DFT results

[r2SCAN meta-GGA] MgNb2Pd9 in P4/mmm: interband ε2 (3 eV) = 25, interband ε2 (5 eV) = 6.6
[r2SCAN meta-GGA] Ti2ON in P4/mmm: mean interband ε2 from 800 to 2500 nm = 29
[r2SCAN+rVV10] CdGaSbTe in R3m: band centre from the valence band top (filled shells, Te 5p) = -2.54 eV
[r2SCAN meta-GGA] Ni3SnTe5 in P2/m: electrons per atom (filled shells, Te 5s) = 1.9, band centre from the Fermi level (filled shells, Te 5s) = -12.00 eV, electrons per atom (filled shells, Te 5p) = 4.2, band centre from the Fermi level (filled shells, Te 5p) = -3.87 eV
[r2SCAN meta-GGA] Ag2Ca3Pd2 in Cmmm: mean Bader charge (Ca) = 1.35 e, mean Bader charge (Pd) = -1.02 e, mean Bader charge (Ag) = -1.01 e
[r2SCAN meta-GGA] Sc3Ir4Ga in R-3m: mean Bader basin volume (Sc) = 9.1 Å³, mean Bader basin volume (Ir) = 21.8 Å³, mean Bader basin volume (Ga) = 11.8 Å³
[r2SCAN meta-GGA] Ca2Pt2Zn3 in C2/m: electrons per atom (filled shells, Pt 5d) = 9.5, band centre from the Fermi level (filled shells, Pt 5d) = -3.30 eV, electrons per atom (filled shells, Zn 3d) = 10, band centre from the Fermi level (filled shells, Zn 3d) = -7.33 eV
[r2SCAN meta-GGA] CaGa9Y2 in P4/mmm: states at the Fermi level = 0.46 per eV per atom
[r2SCAN+rVV10] Mg5BiSb2 in Immm: electrons per atom (filled shells, Bi 6s) = 1.9, band centre from the Fermi level (filled shells, Bi 6s) = -10.84 eV, electrons per atom (filled shells, Bi 6p) = 4.6, band centre from the Fermi level (filled shells, Bi 6p) = -2.34 eV, electrons per atom (filled shells, Sb 5s) = 1.8, band centre from the Fermi level (filled shells, Sb 5s) = -9.50 eV
[r2SCAN+U] MnNa4O6Sb in P1: hole mass (at 8° from [1−10]) = 2.0 m_e, hole mass (at 9° from [110]) = 14 m_e, hole mass (at 12° from the normal to the ab plane) = 15 m_e
[r2SCAN meta-GGA] Ir6Ti5V in Immm (remark: metallic, and in good metals electrons carry most of the heat): bulk over shear modulus = 2.26, longitudinal sound speed = 5.36 km/s, transverse sound speed = 2.83 km/s, mean sound speed = 3.17 km/s, Debye temperature = 384 K, minimum lattice thermal conductivity = 1.0 W/(m K)
[r2SCAN meta-GGA] SSc2Y in R3m: absorption of a small sphere in water (400 to 700 nm) = 25 μm²/μm³, absorption of a small sphere in water (700 to 1350 nm) = 5.8 μm²/μm³
[r2SCAN meta-GGA] CaRhGa4 in Pmma: permittivity at 633 nm (ε1) = 5.7, permittivity at 633 nm (ε2) = 35
[r2SCAN meta-GGA] Hf5La in P-62m: states at the Fermi level per eV per atom of its element (La 5d) = 0.48, states at the Fermi level per eV per atom of its element (La 4f) = 0.12, states at the Fermi level per eV per atom of its element (Hf 5d) = 0.79
[HSE06 hybrid DFT] Cl12CuFr4Sb2 in C2/m: sizes of the largest moments within atomic spheres (Cu) = 0.61 μB
[r2SCAN+U] Sr2NbWO6 in Fm-3m: distance to the next valence band of its spin = 0.50 eV